First-principles data

Q: What does r2SCAN give for TmCd2 in P6/mmm, no. 191?
A: The worst-axis resistivity scaling figure of merit ρ_0 × λ is 14.1 ×10⁻¹⁶ Ω m².

Task: estimate the r2SCAN+rVV10 result for PuSnCl5 in P2_1/m, no. 11.
Answer: 3p orbital population per Cl atom (occupied states) 5.3 and chlorine 3p band centre (filled states only, valence band top at zero) -3.31 eV